First-principles data

SiH3SiH2SiH2 adsorbed on Si-terminated tetragonal WSi2(112) precovered with 18.5 W per nm², 1.24 nm² cell / rev-vdW-DF2 (remark: an adsorbate has partly split; an adsorbed state may be short-lived; the layer is metastable) / shortest Si–W bond length between adsorbate and surface: 2.48 Å / shortest H–W bond length between adsorbate and surface: 1.86 Å / maximum Si–H bond distance in the adsorbate: 1.77 Å / d_max(Si-Si) within the adsorbate: 2.89 Å